Within r2SCAN ΔSCF, the oxygen vacancy in α-Al2O3 (charge -2, atom: Al with 3 O at 1.97 to 2.16 Å and 2 Al at 2.48 Å, 1.1 Å from the defect) (remark: such values missed their lab check, which had only other elements) is found to have a ΔEB(Al 2p) relative to the perfect crystal of -3.15 eV, an initial-state contribution to the Al 2p core-level shift relative to the perfect crystal of -2.27 eV and a final-state relaxation contribution to the Al 2p BE shift from the perfect-lattice value of -0.88 eV.